DFT-r2SCAN run on Pd5Bi (C2/m) finished: volume per atom = 16.4 Å^3/atom
DFT-r2SCAN run on Y2ZrNi2 (Immm) finished: average volume of yttrium atoms by Bader partitioning = 17.6 Å3, average volume of zirconium atoms by Bader partitioning = 22.5 Å3, average volume of nickel atoms by Bader partitioning = 23.6 Å3
DFT-HSE06 run on MgCoFe2Ti3(PO4)6 (P1) finished: theoretical minimum direct band gap = 1.55 eV
DFT-r2SCAN run on trigonal Pt3Al2 (P-3m1) finished: N(EF) with SOC = 0.62 per eV per atom, cohesive energy with SOC = 5.41 eV atom⁻¹
DFT-HSE06 run on orthorhombic NaH2SI (Pmma) finished: theoretical energy gap = 4.94 eV
DFT-r2SCAN run on rhombohedral VMn5Si2 (R-3m) finished: bulk modulus B = 228 GPa
r2SCAN+U+rVV10 run on MnH2Cl2 (C2/m) finished: electron effective mass along the b axis = 1.2 m0, electron effective mass me* along the a direction = 1.3 m0, me* along c = 42 m0
r2SCAN+U+rVV10 run on trigonal Cs3KCo2Br8 (P-3m1) finished: minimum Co–Br interatomic distance = 2.36 angstrom, minimum K–Br interatomic distance = 3.07 angstrom, minimum Cs–Br interatomic distance = 3.44 angstrom
r2SCAN+rVV10 run on Pu2NiSb4 (P-4m2) finished: density of states at the Fermi level = 0.52 per eV per atom
DFT-r2SCAN run on orthorhombic Gd3IO8 (Cmcm) finished: ΔE_hull = 0.0 meV per atom, E_coh = 5.58 eV atom⁻¹, crystal density = 7.83 g/cm^3, DFT+SOC formation energy = -2.564 eV atom⁻¹
r2SCAN+rVV10 run on triclinic C14H16CuN2O6 (P-1) finished: enthalpy of formation = -0.36 eV atom⁻¹
r2SCAN+rVV10 run on rhombohedral Na8OI3Br3 (R-3m) finished: electron density-of-states effective mass = 0.39 m0, Nc at room temperature = 6e+18 per cm³, splitting between the lowest and second-lowest conduction bands = 0.95 eV, hole eff. mass = 7.3 m0, density-of-states mass md* for holes = 7.4 m0, VB effective density of states at room temperature = 5.1e+20 per cm³
DFT-r2SCAN run on rhombohedral Y3Ir7Zn2 (R-3m) finished: unscreened plasma energy of the conduction electrons = 2.35 eV, unscreened plasma energy (minimum over polarisation directions) = 1.87 eV, lowest plasmon energy = 13.62 eV, −ε′/ε″ (633 nm) = 0.44, opaque-surface solar absorptance α_sol = 36 %, visible light transmittance of a 10 nm film = 19 %
DFT-r2SCAN run on monoclinic Zr8FeGa2 (C2/m) finished: Zr 4d projected DOS at the Fermi level (states/eV per Zr atom) = 0.86, Fe 3d projected DOS at the Fermi level (states/eV per Fe atom) = 0.48, Ga 4s projected DOS at the Fermi level (states/eV per Ga atom) = 0.012, Ga 4p projected DOS at the Fermi level (states/eV per Ga atom) = 0.26
DFT-r2SCAN run on tetragonal Pd2PtAgB (P4/mmm) finished: density of states at the Fermi level = 0.10 per eV per atom
DFT-r2SCAN run on trigonal AgZnAlF6 (P-31c) finished: enthalpy of formation = -2.82 eV atom⁻¹
DFT-r2SCAN run on orthorhombic Pd3AuB (Amm2) finished: Pd 4d orbital occupancy per atom = 9.2, DOS-weighted average of E − EF over occupied Pd 4d states = -3.11 eV, Au 5d orbital occupancy per atom = 9.7, DOS-weighted average of E − EF over occupied Au 5d states = -4.44 eV, B 2p orbital occupancy per atom = 2.3, DOS-weighted average of E − EF over occupied B 2p states = -5.32 eV
DFT-r2SCAN run on orthorhombic Ta2Ir3B5 (Imm2) finished: imaginary part of the interband dielectric function at 3 eV = 18, imaginary part of the interband dielectric function at 5 eV = 11
r2SCAN+rVV10 run on monoclinic AuBS2 (C2/c) finished: C44 = 2.1 GPa, C55 = 45.4 GPa, C66 = 4.2 GPa, C15 = 34.0 GPa, C25 = -2.0 GPa, C35 = -18.3 GPa
r2SCAN+U+rVV10 run on triclinic vanadium(III) chloride (P-1) finished: conduction-band mass along the layers = 18 m0, electron density-of-states effective mass = 9.1 m0, Nc at room temperature = 6.9e+20 per cm³, energy separation to the next conduction band of the same spin = 0.00 eV, hole eff. mass = 8.5 m0, in-plane mh* = 7.8 m0
DFT-r2SCAN run on K3HgPb4 (Pmmn) finished: Hg 5d projected DOS at the Fermi level (states/eV per Hg atom) = 0.010, Pb 6s projected DOS at the Fermi level (states/eV per Pb atom) = 0.031, Pb 6p projected DOS at the Fermi level (states/eV per Pb atom) = 0.43
DFT-r2SCAN run on CaMgPtSn (Amm2) finished: average volume of calcium atoms by Bader partitioning = 14.6 Å3, average volume of magnesium atoms by Bader partitioning = 7.8 Å3, average volume of platinum atoms by Bader partitioning = 35.8 Å3, average volume of tin atoms by Bader partitioning = 31.3 Å3
r2SCAN+rVV10 run on C12H8N6O2S (C2/c) finished: minimum C–H interatomic distance = 1.08 angstrom, shortest N–N distance = 1.27 angstrom, minimum C–N interatomic distance = 1.38 angstrom, minimum O–S interatomic distance = 1.42 angstrom
DFT-r2SCAN run on hexagonal Th2IrAs2 (P63/mmc) finished: volume per atom = 23.8 Å^3/atom
r2SCAN + spin-orbit coupling run on orthorhombic CsLi2Sb (Pmmn) finished: SOC-induced valence-band spin splitting = 0.00 meV, k-linear spin-splitting coefficient of the valence band = 0.00 eV Å, conduction-band spin splitting = 0.00 meV, coefficient α of the linear-in-k spin splitting in the conduction band = 0.00 eV Å
DFT-HSE06 run on La6AsP5 (C2/m) finished: theoretical minimum direct band gap = 0.48 eV, theoretical band-gap energy (incl. SOC) = 0.00 eV
r2SCAN+U run on monoclinic EuNiF5 (C2/c) finished: Eu 5d orbital occupancy per atom = 0.9, Eu 5d-band center vs. VBM (occupied states) = -3.71 eV, Eu 4f orbital occupancy per atom = 6.1, Eu 4f-band center vs. VBM (occupied states) = -0.74 eV, Ni 3d orbital occupancy per atom = 8.1, Ni 3d-band center vs. VBM (occupied states) = -1.87 eV
DFT-r2SCAN run on tetragonal Ta2Ru3Ga (P4/mmm) finished: imaginary part of the interband dielectric function at 3 eV = 26, imaginary part of the interband dielectric function at 5 eV = 14
r2SCAN+U+rVV10 run on Cs2VI2Br4 (I4/mmm) finished: ΔE_hull = 80 meV per atom, crystal density = 4.59 g/cm^3, DFT+SOC formation energy = -1.304 eV atom⁻¹
r2SCAN+rVV10 shifted to the HSE06 gap run on Y7FeBr12 (P-1) finished: theoretical absorption onset energy minus bandgap = 0.08 eV, direct absorption edge (α = 10 μm⁻¹) = 2.22 eV, α at 589 nm (direct transitions only) = 7.2 per μm, ideal solar cell efficiency for a 0.5 μm thick absorber with direct absorption only = 10.3 %
DFT-r2SCAN run on PtIn3Ga3Ge2 (P-62m) finished: intensity reflection coefficient at 450 nm = 78 %, intensity reflection coefficient at 550 nm = 78 %, intensity reflection coefficient at 633 nm = 76 %, intensity reflection coefficient at 650 nm = 76 %
r2SCAN shifted to the HSE06 gap run on monoclinic K2SiO2(NH2)2 (P21/c) finished: direct absorption edge (α = 1 μm⁻¹) = 6.28 eV, theoretical absorption onset energy minus bandgap = 0.61 eV, direct absorption edge (α = 10 μm⁻¹) = 7.08 eV, α at 589 nm (direct transitions only) = 0.00 per μm, ideal solar cell efficiency for a 0.5 μm thick absorber with direct absorption only = 0.0 %